First-principles data

LAK with a full core hole on r²SCAN geometries run on underdense amorphous InGaZnO4 of density 5.53 g/cm³, O atom (of a hydroxyl; neighbours Zn at 1.96 Å (which has 5 O), Zn at 2.11 Å (5 O), In at 2.26 Å (5 O); H at 0.974 Å; 0.97 Å from the defect) at interstitial H (charge +1; as a hydroxyl; nearest metals Zn at 2.3 Å, Zn at 2.4 Å, In at 2.5 Å, Ga at 2.7 Å and Ga at 3.4 Å), broadened by 1 eV, energy scale aligned to the experimental peak of ZnO (remark: not checked against measurements; a learned potential made the glass) finished: σ_peak (O K-edge absorption, 1st of 2 peaks) = 1.79 Mb, O K-edge XAS peak cross-section (peak 2 of 2) = 0.82 Mb